Simulation summary

[HSE06 with spin–orbit coupling] GaLaOSe2 (No. 29), holes: Seebeck coefficient at 900 K (doping 1e+18 per cm³) = 626 μV/K, Seebeck coefficient at 900 K (doping 1e+19 per cm³) = 429 μV/K, Seebeck coefficient at 900 K (doping 1e+20 per cm³) = 245 μV/K, Seebeck coefficient at 900 K (doping 1e+21 per cm³) = 117 μV/K
[r2SCAN with spin–orbit coupling] NaPF6 (No. 225), holes (remark: The holes are so heavy that they may hop rather than move in bands, which the calculation assumes): Seebeck coefficient at 900 K (doping 1e+18 per cm³) = 919 μV/K, Seebeck coefficient at 900 K (doping 1e+19 per cm³) = 721 μV/K, Seebeck coefficient at 900 K (doping 1e+20 per cm³) = 522 μV/K, Seebeck coefficient at 900 K (doping 1e+21 per cm³) = 323 μV/K
[r2SCAN with spin–orbit coupling] luzonite AlGa3As4, electrons as charge carriers: Seebeck coefficient at 900 K (doping 1e+18 per cm³) = -521 μV/K, Seebeck coefficient at 900 K (doping 1e+19 per cm³) = -335 μV/K, Seebeck coefficient at 900 K (doping 1e+20 per cm³) = -184 μV/K
[HSE06 with spin–orbit coupling] Ba2SrCaSb2O (Immm), holes: Seebeck coefficient at 900 K (doping 1e+18 per cm³) = 444 μV/K, Seebeck coefficient at 900 K (doping 1e+19 per cm³) = 326 μV/K, Seebeck coefficient at 900 K (doping 1e+20 per cm³) = 145 μV/K, Seebeck coefficient at 900 K (doping 1e+21 per cm³) = 61 μV/K